LDA gives PtNi3Ge2Si2 in Pm (remark: doubtful: it includes the strain energy of another functional's geometry) a heat of formation of -0.50 eV atom⁻¹.
r2SCAN gives strontium scandate (SrSc2O4) in Ama2 (remark: doubtful: two programs disagree under PBEsol) a heat of formation of -3.43 eV atom⁻¹.